| crystal | system | method | remark | result |
|---|---|---|---|---|
| gas-phase reaction Mo(NtBu)2Br2 → Mo(NtBu)2Br + Br | - | a collision-limit estimate on ωB97M-V//PBE0-D3(BJ) | not checked against measurements | log10 of an upper bound on the high-pressure rate constant in s⁻¹ (200 °C) -19.0; log10 of an upper bound on the high-pressure rate constant in s⁻¹ (300 °C) -12.6; log10 of an upper bound on the high-pressure rate constant in s⁻¹ (400 °C) -8.1 |
| gas-phase reaction LaBr3 → LaBr2 + Br | - | a collision-limit estimate on ωB97M-V//PBE0-D3(BJ) | not checked against measurements | log10 of an upper bound on the high-pressure rate constant in s⁻¹ (200 °C) -33.4; log10 of an upper bound on the high-pressure rate constant in s⁻¹ (300 °C) -24.6; log10 of an upper bound on the high-pressure rate constant in s⁻¹ (400 °C) -18.4 |
| gas-phase reaction Zr(NMe2)3(Me-amd) → Zr(NMe2)2(Me-amd) + NMe2 | Me-amd: N,N'-dimethylacetamidinato | a collision-limit estimate on ωB97M(2)//PBE0-D3(BJ) | not checked against measurements | log10 of an upper bound on the high-pressure rate constant in s⁻¹ (200 °C) -19.4; log10 of an upper bound on the high-pressure rate constant in s⁻¹ (300 °C) -12.5; log10 of an upper bound on the high-pressure rate constant in s⁻¹ (400 °C) -7.7 |
| gas-phase reaction [Sc(OH)3]2 → 2 Sc(OH)3 | - | a collision-limit estimate on ωB97M-V//PBE0-D3(BJ) | not checked against measurements; unsure, as CCSD(T) disagrees | log10 of an upper bound on the high-pressure rate constant in s⁻¹ (200 °C) -10.3; log10 of an upper bound on the high-pressure rate constant in s⁻¹ (300 °C) -5.2; log10 of an upper bound on the high-pressure rate constant in s⁻¹ (400 °C) -1.6 |
| the gas-phase reaction [Al(OiPr)3]2 → 2 Al(OiPr)3 | - | a collision-limit estimate on ωB97M(2)//PBE0-D3(BJ) | not checked against measurements | log10 of an upper bound on the high-pressure rate constant in s⁻¹ (200 °C) -10.5; log10 of an upper bound on the high-pressure rate constant in s⁻¹ (300 °C) -5.1; log10 of an upper bound on the high-pressure rate constant in s⁻¹ (400 °C) -1.4 |
| gas-phase reaction In(iPr)Cl2 → InCl2 + iPr | - | a collision-limit estimate on r²SCAN-D4//PBE0-D3(BJ) | not checked against measurements | log10 of an upper bound on the high-pressure rate constant in s⁻¹ (200 °C) -2.5; log10 of an upper bound on the high-pressure rate constant in s⁻¹ (300 °C) 1.4; log10 of an upper bound on the high-pressure rate constant in s⁻¹ (400 °C) 4.1 |
| gas-phase reaction PMe2(hmds) → PMe2 + hmds | hmds: bis(trimethylsilyl)amido | a collision-limit estimate on CCSD(T)//PBE0-D3(BJ) | not checked against measurements | log10 of an upper bound on the high-pressure rate constant in s⁻¹ (200 °C) -16.7; log10 of an upper bound on the high-pressure rate constant in s⁻¹ (300 °C) -10.1; log10 of an upper bound on the high-pressure rate constant in s⁻¹ (400 °C) -5.5 |
| gas-phase reaction Ti(NMe2)3(OEt) → Ti(NMe2)2(OEt) + NMe2 | - | a collision-limit estimate on ωB97M(2)//PBE0-D3(BJ) | not checked against measurements | log10 of an upper bound on the high-pressure rate constant in s⁻¹ (200 °C) -16.4; log10 of an upper bound on the high-pressure rate constant in s⁻¹ (300 °C) -10.0; log10 of an upper bound on the high-pressure rate constant in s⁻¹ (400 °C) -5.5 |
| gas-phase reaction Ta(NtBu)Br3 → Ta(NtBu)Br2 + Br | - | a collision-limit estimate on ωB97M(2)//PBE0-D3(BJ) | not checked against measurements | log10 of an upper bound on the high-pressure rate constant in s⁻¹ (200 °C) -28.1; log10 of an upper bound on the high-pressure rate constant in s⁻¹ (300 °C) -20.1; log10 of an upper bound on the high-pressure rate constant in s⁻¹ (400 °C) -14.5 |
| gas-phase reaction As(iPr)Cl2 → AsCl2 + iPr | - | a collision-limit estimate on ωB97M-V//PBE0-D3(BJ) | not checked against measurements | log10 of an upper bound on the high-pressure rate constant in s⁻¹ (200 °C) -7.2; log10 of an upper bound on the high-pressure rate constant in s⁻¹ (300 °C) -2.5; log10 of an upper bound on the high-pressure rate constant in s⁻¹ (400 °C) 0.8 |
| gas-phase reaction Ta(CF3)Cl4 → Ta(CF3)Cl3 + Cl | - | a collision-limit estimate on PBE0-D3(BJ) | not checked against measurements | log10 of an upper bound on the high-pressure rate constant in s⁻¹ (200 °C) -22.4; log10 of an upper bound on the high-pressure rate constant in s⁻¹ (300 °C) -15.5; log10 of an upper bound on the high-pressure rate constant in s⁻¹ (400 °C) -10.7 |
| gas-phase reaction RhCp(cod) → RhCp + cod | cod: 1,5-cyclooctadiene | a collision-limit estimate on ωB97M-V//PBE0-D3(BJ) | not checked against measurements; unsure, as CCSD(T) disagrees | log10 of an upper bound on the high-pressure rate constant in s⁻¹ (200 °C) -16.3; log10 of an upper bound on the high-pressure rate constant in s⁻¹ (300 °C) -9.9; log10 of an upper bound on the high-pressure rate constant in s⁻¹ (400 °C) -5.5 |
| the gas-phase reaction [Zn(SiMe3)2]2 → 2 Zn(SiMe3)2 | - | a collision-limit estimate on r²SCAN-D4//PBE0-D3(BJ) | not checked against measurements; the dimer is a loose pair | log10 of an upper bound on the high-pressure rate constant in s⁻¹ (200 °C) 12.1 |
| gas-phase reaction [Cu(NEtMe)]2 → 2 Cu(NEtMe) | - | a collision-limit estimate on CCSD(T)//PBE0-D3(BJ) | not checked against measurements | log10 of an upper bound on the high-pressure rate constant in s⁻¹ (200 °C) -9.9; log10 of an upper bound on the high-pressure rate constant in s⁻¹ (300 °C) -4.6; log10 of an upper bound on the high-pressure rate constant in s⁻¹ (400 °C) -0.9 |
| gas-phase reaction GeH3(SH) → GeH3 + SH | - | a collision-limit estimate on PBE0-D3(BJ) | not checked against measurements | log10 of an upper bound on the high-pressure rate constant in s⁻¹ (200 °C) -18.4; log10 of an upper bound on the high-pressure rate constant in s⁻¹ (300 °C) -12.2; log10 of an upper bound on the high-pressure rate constant in s⁻¹ (400 °C) -7.9 |
| gas-phase reaction InH2Cl → InH2 + Cl | - | a collision-limit estimate on ωB97M(2)//PBE0-D3(BJ) | not checked against measurements | log10 of an upper bound on the high-pressure rate constant in s⁻¹ (200 °C) -29.1; log10 of an upper bound on the high-pressure rate constant in s⁻¹ (300 °C) -21.2; log10 of an upper bound on the high-pressure rate constant in s⁻¹ (400 °C) -15.7 |
| gas-phase reaction Ir(allyl)(cod) → Ir(allyl) + cod | cod: 1,5-cyclooctadiene | a collision-limit estimate on ωB97M(2)//PBE0-D3(BJ) | not checked against measurements | log10 of an upper bound on the high-pressure rate constant in s⁻¹ (200 °C) -24.8; log10 of an upper bound on the high-pressure rate constant in s⁻¹ (300 °C) -17.0; log10 of an upper bound on the high-pressure rate constant in s⁻¹ (400 °C) -11.5 |
| the gas-phase reaction La(SH)3 → La(SH)2 + SH | - | a collision-limit estimate on r²SCAN-D4//PBE0-D3(BJ) | not checked against measurements | log10 of an upper bound on the high-pressure rate constant in s⁻¹ (200 °C) -24.2; log10 of an upper bound on the high-pressure rate constant in s⁻¹ (300 °C) -16.8; log10 of an upper bound on the high-pressure rate constant in s⁻¹ (400 °C) -11.6 |
| the gas-phase reaction RhF2 → RhF + F | - | a collision-limit estimate on PBE0-D3(BJ) | not checked against measurements; spin-orbit coupling is treated only roughly | log10 of an upper bound on the high-pressure rate constant in s⁻¹ (200 °C) -30.7; log10 of an upper bound on the high-pressure rate constant in s⁻¹ (300 °C) -22.4; log10 of an upper bound on the high-pressure rate constant in s⁻¹ (400 °C) -16.6 |
| gas-phase reaction Cu(nacnac)(NH3) → Cu(nacnac) + NH3 | nacnac: N,N'-dimethyl-2,4-pentanediiminato | a collision-limit estimate on PBE0-D3(BJ) | not checked against measurements | log10 of an upper bound on the high-pressure rate constant in s⁻¹ (200 °C) 8.4; log10 of an upper bound on the high-pressure rate constant in s⁻¹ (300 °C) 9.8; log10 of an upper bound on the high-pressure rate constant in s⁻¹ (400 °C) 10.7 |
| gas-phase reaction GeMe3(tBu) → GeMe3 + tBu | - | a collision-limit estimate on ωB97M-V//PBE0-D3(BJ) | not checked against measurements | log10 of an upper bound on the high-pressure rate constant in s⁻¹ (200 °C) -12.6; log10 of an upper bound on the high-pressure rate constant in s⁻¹ (300 °C) -6.8; log10 of an upper bound on the high-pressure rate constant in s⁻¹ (400 °C) -2.8 |
| gas-phase reaction Ga(SiMe3)Cl2 → GaCl2 + SiMe3 | - | a collision-limit estimate on CCSD(T)//PBE0-D3(BJ) | not checked against measurements | log10 of an upper bound on the high-pressure rate constant in s⁻¹ (200 °C) -16.0; log10 of an upper bound on the high-pressure rate constant in s⁻¹ (300 °C) -10.0; log10 of an upper bound on the high-pressure rate constant in s⁻¹ (400 °C) -5.8 |
| gas-phase reaction ZnMe(vinyl) → ZnMe + vinyl | - | a collision-limit estimate on r²SCAN-D4//PBE0-D3(BJ) | not checked against measurements | log10 of an upper bound on the high-pressure rate constant in s⁻¹ (200 °C) -16.8; log10 of an upper bound on the high-pressure rate constant in s⁻¹ (300 °C) -10.7; log10 of an upper bound on the high-pressure rate constant in s⁻¹ (400 °C) -6.4 |
| gas-phase reaction GaH(NMe2)2 → Ga(NMe2)2 + H | - | a collision-limit estimate on r²SCAN-D4//PBE0-D3(BJ) | not checked against measurements | log10 of an upper bound on the high-pressure rate constant in s⁻¹ (200 °C) -19.4; log10 of an upper bound on the high-pressure rate constant in s⁻¹ (300 °C) -13.1; log10 of an upper bound on the high-pressure rate constant in s⁻¹ (400 °C) -8.7 |
| gas-phase reaction Ta(vinyl)Cl4 → TaCl4 + vinyl | - | a collision-limit estimate on ωB97M-V//PBE0-D3(BJ) | not checked against measurements | log10 of an upper bound on the high-pressure rate constant in s⁻¹ (200 °C) -9.0; log10 of an upper bound on the high-pressure rate constant in s⁻¹ (300 °C) -4.2; log10 of an upper bound on the high-pressure rate constant in s⁻¹ (400 °C) -0.8 |
| gas-phase reaction YH3 → YH2 + H | - | a collision-limit estimate on r²SCAN-D4//PBE0-D3(BJ) | not checked against measurements | log10 of an upper bound on the high-pressure rate constant in s⁻¹ (200 °C) -15.6; log10 of an upper bound on the high-pressure rate constant in s⁻¹ (300 °C) -10.1; log10 of an upper bound on the high-pressure rate constant in s⁻¹ (400 °C) -6.2 |
| the gas-phase reaction Ga(dmp) → Ga + dmp | dmp: 3-dimethylaminopropyl | a collision-limit estimate on ωB97M(2)//PBE0-D3(BJ) | not checked against measurements | log10 of an upper bound on the high-pressure rate constant in s⁻¹ (200 °C) -15.1; log10 of an upper bound on the high-pressure rate constant in s⁻¹ (300 °C) -9.4; log10 of an upper bound on the high-pressure rate constant in s⁻¹ (400 °C) -5.4 |
| gas-phase reaction SiMe3(CH2tBu) → SiMe3 + CH2tBu | - | a collision-limit estimate on PBE0-D3(BJ) | not checked against measurements | log10 of an upper bound on the high-pressure rate constant in s⁻¹ (200 °C) -18.3; log10 of an upper bound on the high-pressure rate constant in s⁻¹ (300 °C) -11.6; log10 of an upper bound on the high-pressure rate constant in s⁻¹ (400 °C) -6.8 |
| gas-phase reaction AlMe2(nBu) → AlMe2 + nBu | - | a collision-limit estimate on CCSD(T)//PBE0-D3(BJ) | not checked against measurements | log10 of an upper bound on the high-pressure rate constant in s⁻¹ (200 °C) -16.3; log10 of an upper bound on the high-pressure rate constant in s⁻¹ (300 °C) -9.9; log10 of an upper bound on the high-pressure rate constant in s⁻¹ (400 °C) -5.5 |
| gas-phase reaction BHCl2 → BHCl + Cl | - | a collision-limit estimate on PBE0-D3(BJ) | not checked against measurements | log10 of an upper bound on the high-pressure rate constant in s⁻¹ (200 °C) -38.6; log10 of an upper bound on the high-pressure rate constant in s⁻¹ (300 °C) -28.9; log10 of an upper bound on the high-pressure rate constant in s⁻¹ (400 °C) -22.1 |
| the gas-phase reaction GeMe4 → GeMe3 + Me | - | a collision-limit estimate on PBE0-D3(BJ) | not checked against measurements | log10 of an upper bound on the high-pressure rate constant in s⁻¹ (200 °C) -17.2; log10 of an upper bound on the high-pressure rate constant in s⁻¹ (300 °C) -10.9; log10 of an upper bound on the high-pressure rate constant in s⁻¹ (400 °C) -6.5 |
| gas-phase reaction [InCl2(SMe)]2 → 2 InCl2(SMe) | - | a collision-limit estimate on ωB97M-V//PBE0-D3(BJ) | not checked against measurements | log10 of an upper bound on the high-pressure rate constant in s⁻¹ (200 °C) 1.1; log10 of an upper bound on the high-pressure rate constant in s⁻¹ (300 °C) 4.4; log10 of an upper bound on the high-pressure rate constant in s⁻¹ (400 °C) 6.7 |